Simulation summary

## bare Mo(110), MoO2Cl2 adsorbed on a full inhibitor layer of pyrrole (bound by pyrrole → C4H4N* + ½ H2; 4.6 per nm²), 1.54 nm² cell, gas at 10 Pa
transition-state theory on optB88-vdW//r2SCAN+rVV10 results
remark: not checked against measurements; the adsorbed precursor is ionized, so this holds only at about one per cell; with estimated vibrations
log10 of the equilibrium fractional coverage by the intact molecule, ignoring reactions (400 °C): -6.8

## fcc Ir in Fm-3m, Ag on Ir's site
RPBE results
remark: the same calculation in PBEsol missed its lab check
relaxation volume: 2.7 Å³
slope of the formation energy with tensile biaxial strain in the (111) plane: -83 meV/%
slope of the formation energy with tensile strain under uniaxial stress along [100]: -25 meV/%

## indium gallium zinc oxide in R3m, No. 160, Ti incorporated on the Zn sublattice, in the growth that favours it most, with chemical potentials relative to the elements of -3.92 eV for Ti and -0.21 eV for Zn
r2SCAN with HSE06 band edges results
remark: not checked against measurements
formation energy with Fermi level at valence band top (charge +2): -5.55 eV
formation energy with Fermi level in mid gap: -2.52 eV

## bare Ru(0001), reaction CHO2* + H2O → HCOOH + OH* at a full inhibitor layer of HCOOH (bound by HCOOH → CHO2* + ½ H2; 7.6 per nm²), 1.57 nm² cell, gas at 10 Pa
transition-state theory on r2SCAN+rVV10 results
remark: this method missed its lab check on layers' densities and losses; other bonds change too
log10 of the reverse rate constant in s⁻¹ (250 °C): 2.7
Arrhenius activation energy of desorption of the gaseous product (250 °C): 1.18 eV
log10 of the prefactor of desorption of the gaseous product in s⁻¹ (250 °C): 19.6
log10 of the rate constant of desorption of the gaseous product in s⁻¹ (250 °C): 8.3

## Y substituting for Zr paired with an O vacancy at the 180° domain wall on (100) in polar orthorhombic (Pca2₁) ZrO₂, with the tetragonal pattern reversed and the polar layers in register, charge +1, defect at (0, 0, 0) and (-0.25, -0.25, 0.25) of the non-polar parent's cell, 3-fold O site, one defect per 51 Å² of wall, wall moving with oxygen crossing the cation plane
r2SCAN+rVV10 results
remark: not checked against measurements; the wall slides freely from some places; uncorrected for its images' field, which can attract the wall
highest overall climb for the wall to pass the defect (easier direction): 1.168 eV
highest overall climb for the wall to pass the defect (harder direction): 1.236 eV

## bare Cu(111) versus bare amorphous HfO2, initial uptake of HfCl4 after the inhibitor (dimethylamino)trimethylsilane (100 Pa; a layer with a one-molecule gap in each cell wherever it stays, which leaves bare HfO2 with none), precursor at 10 Pa
transition-state theory on r2SCAN+rVV10 (no better than guessing on published processes) results
remark: this method missed its lab check on sticking probabilities; first steps on ideal surfaces, not a film's selectivity; one patch of a glass that a learned potential made; the limits are for a further step that takes 1 s or no time; this approach missed its lab check on selectivity; uptake on bare HfO2 may be too high
lower limit of log10 of the uptake rate on Cu(111) over that on bare HfO2 (150 °C): -3.0
lower limit of log10 of the uptake rate on Cu(111) over that on bare HfO2 (250 °C): -5.5
lower limit of log10 of the uptake rate on Cu(111) over that on bare HfO2 (350 °C): -7.2
upper limit of log10 of the uptake rate on Cu(111) over that on bare HfO2 (150 °C): 0.0
upper limit of log10 of the uptake rate on Cu(111) over that on bare HfO2 (250 °C): 0.0
upper limit of log10 of the uptake rate on Cu(111) over that on bare HfO2 (350 °C): 0.0

## gaseous Al(Me-amd), name: (N,N'-dimethylacetamidinato)aluminium
CCSD(T)//ωB97X-D3(BJ) results
remark: not checked against measurements; the ion is at best metastable
anion vertical detachment energy: 0.36 eV

## gas-phase reaction Ru(CH2CHCHCH2)(PhEt) → Ru(PhEt) + CH2CHCHCH2, PhEt: ethylbenzene
r2SCAN+rVV10//PBE0-D3(BJ) results
remark: not checked against measurements
reaction enthalpy at 298 K: 371.1 kJ/mol

## bimolecular gas-phase exchange MoOCl₄ + AlH(CH₃)₂ → MoH(O)Cl₃ + Al(CH₃)₂Cl
transition-state theory with Eckart tunneling on ωB97M-V//ωB97X-D3(BJ) results
remark: not checked against measurements; in ωB97M-V at 300 °C it's limited by collisions, so only an upper bound; a lower saddle may exist; overstated, as the saddle lies below the reactants
log10 of the rate constant in cm³ molecule⁻¹ s⁻¹ (100 °C, high-pressure limit): -9.5
log10 of the rate constant in cm³ molecule⁻¹ s⁻¹ (200 °C, high-pressure limit): -9.4
log10 of the rate constant in cm³ molecule⁻¹ s⁻¹ (300 °C, high-pressure limit): -9.4
log10 of the rate constant in cm³ molecule⁻¹ s⁻¹ (400 °C, high-pressure limit): -9.4

## the gas-phase dissociative ionization e⁻ + GeMe3(OiPr) → GeMe2(OiPr)⁺ + CH3 + 2 e⁻
PBE0-D3(BJ)//ωB97X-D3(BJ) results
remark: not checked against measurements
thermochemical threshold energy at 0 K: 9.47 eV

## monoclinic ZrO2 in P21/c, Fe on Zr's site, charge 0, spin 2, about C1 symmetry, nucleus: Fe with 6 O at 1.82 to 2.31 Å, part of the defect and with the most spin
r2SCAN on HSE06 geometries results
remark: the ground state is unsure
net spin on the atom (in its Voronoi cell): 3.513 electrons

## gas-phase dissociation GeCl4(py)⁻ (in loosely held pieces) → GeCl3(py) + Cl⁻, py: pyridine
ωB97M-V//ωB97X-D3(BJ) results
remark: not checked against measurements
dissociation energy at 0 K: 1.83 eV

## amorphous SiO₂ film surface with an areal OH density of 4.1/nm², reaction O-H* + MoF6 → O-MoF5* + HF at a full inhibitor layer of butylphosphonic acid (bound by BuPO3H2 + OH* → PC4H10O3* + H2O; 3.4 per nm²), 1.45 nm² cell
optB88-vdW//r2SCAN+rVV10 results
remark: not checked against measurements; one patch of a glass that a learned potential made; the slab has a lower form
transition-state energy (relative to the separated reactants): 1.81 eV
activation barrier (from the adsorbed state): 2.72 eV
reaction energy (from the separated reactants to the adsorbed products): 1.26 eV
reaction energy (from the separated reactants to the separated products): 1.24 eV

## amorphous indium gallium zinc oxide with an atomic ratio of In:Ga:Zn = 4:1:1, O atom (bonded to 3 In and 1 Ga at 1.92 to 2.35 Å), defect-free, quenched sample 4
LAK on r2SCAN geometries results
remark: such values missed their lab check; a learned potential made the glass; the sign means little, as η is near 1
quadrupole coupling C_Q of ¹⁷O: 3.12 MHz

## 4H-silicon carbide, defect pair of Al incorporated on the Si sublattice and the H interstitial, 4H polytype, charge 0, Cs symmetry, atom: the defect's H, with 1 C and 1 Al as neighbours
DFT-r2SCAN results
bond angle C-H-Al: 124 degrees

## P(ads) as an atomic adsorbate on Si-terminated TaSi₂(101̄2)
rev-vdW-DF2 results
shortest bond from adsorbate P to surface Si: 2.24 Å
shortest bond from adsorbate P to surface Ta: 2.66 Å

## proton dissociation step [Pd(C₃H₄N₂)(H₂O)₃]^2+ <=> [Pd(C₃H₄N₂)(OH)(H₂O)₂]^+ + H^+ in water, ligand, in any protonation state: pyrazole
r2SCAN-D4/SMD//B3LYP-D4 with no outer waters and a literature proton hydration energy results
remark: the same calculation in ωB97M-V/SMD missed its lab check; the method's mean absolute error on like measurements is 4.0 log units
pKa at 25 °C: -2.2

## hydrogenated amorphous silicon carbonitride (a-SiCN:H, 39 at.% H, Si₃₆N₂₂C₂₈H₅₄ cell), reaction Si-CH3 + HF → Si-F + CH4 of one molecule with one Si-CH3 bond, at one 1.86 Å bond picked as typical, with the attacked Si bonded to 3 N and 1 C, and the leaving C to 3 H and 1 Si at angles of 109°, 112° and 113° to the bond
r2SCAN+rVV10 results
remark: not checked against measurements; the glass is a bond-switching model
energy of the molecule beside the bond before it reacts (relative to the free gas and the empty glass): -0.52 eV

## clean Cu(111) surface, methoxo(methyl)bis(methylcyclopentadienyl)hafnium adsorbed, 1.48 nm² cell
r2SCAN+rVV10 results
change in the cell's dipole moment on adsorption (positive if its positive end points outward): 0.84 e Å
change in work function on adsorption: -1.03 eV
zero-point correction to the adsorption energy: -0.04 eV
harmonic entropy of adsorption (250 °C, 1 bar): -196 J/(mol K)

## the gas-phase reaction [LiF]2 → 2 LiF
r2SCAN-D4//PBE0-D3(BJ) results
dissociation enthalpy at 298 K: 254.1 kJ/mol

## dissociation step SiH₃SiHSiH₃(a) → SiH₃SiH(a) + SiH₃(a) on the Si-terminated C49-TiSi₂(021) slab (bulk cell with a < c < b)
harmonic transition-state theory on RPBE//rev-vdW-DF2 results
remark: the saddle has no imaginary mode on a rigid slab
log10 of the forward rate constant in s⁻¹ (200 °C): 8.6
log10 of the forward rate constant in s⁻¹ (300 °C): 9.3
log10 of the forward rate constant in s⁻¹ (400 °C): 9.9
log10 of the backward rate constant in s⁻¹ (300 °C, per site at unit coverages): 7.0

## zinc-blende indium(III) phosphide in F4̄3m, No. 216, Au incorporated on the In sublattice
DFT-HSE06 results
remark: may be too deep
zero phonon line (hole capture at charge -2): 0.88 eV
relaxation energy (hole capture at charge -2): 0.13 eV
mean phonon energy (hole capture at charge -2): 24 meV
lower bound on the Huang Rhys factor (hole capture at charge -2): 5.5
classical barrier to nonradiative capture (hole capture at charge -2): 1.03 eV
emission peak if radiative (hole capture at charge -2): 0.74 eV

## gas-phase PF₂ fragmenting into PF and atomic fluorine
ωB97M-V//ωB97X-D3(BJ) results
remark: not checked against measurements
bond dissociation energy at 0 K: 5.20 eV

## freestanding (112)-oriented tetragonal HfO₂ (P42/nmc) thin film with a thickness of 8 cation layers, indexed on a 3.6 × 3.6 × 5.2 Å cell, at -1.5% biaxial strain, bare
LDA on r2SCAN+rVV10 geometries results
remark: not checked against measurements; it may have no barrier to the lower form; only metastable
surface energy (mean of both faces, relative to the equally strained crystal): 1.91 J/m2
energy relative to the bulk monoclinic (P21/c) phase without strain: 641.4 meV per cation
magnitude of the difference between its faces' vacuum levels: 0.00 eV